Calculated properties

| Compound | Space group | Method | Shear modulus [GPa] | Young's modulus [GPa] | Poisson ratio | Density [g/cm³] | Hydrostatic bulk modulus [GPa] | Universal anisotropy index | measured |
|---|---|---|---|---|---|---|---|---|---|
| hexagonal Ti4AlC2As | P-6m2 | DFT-r2SCAN | 91.3 | 229 | 0.26 | 4.85 | 157 | 0.46 | - |
| monoclinic PtAu2Sn4 | C2/m | DFT-r2SCAN | 32.0 | 85.6 | 0.34 | 10.9 | 86.8 | 1.5 | - |
| delta-Er2S3 | P21/m | DFT-r2SCAN | 36.3 | 93.7 | 0.29 | 6.20 | 75.0 | 0.23 | density = 6.21 g/cm³ (monoclinic, theoretical density) |
| monoclinic Sc4GaAsTe2 | P2/m | DFT-r2SCAN | 41.8 | 105 | 0.26 | 5.17 | 71.4 | 0.82 | - |